First-principles data

[r2SCAN] Rb₃SbF₆ [No. 146], +2% biaxial strain in the (0001) plane (remark: doubtful): mh* (harmonic average over directions) = 6.315 m_e
[rev-vdW-DF2] AgSe₂O₅ [No. 15]: mean atomic volume = 15.1 Å³/atom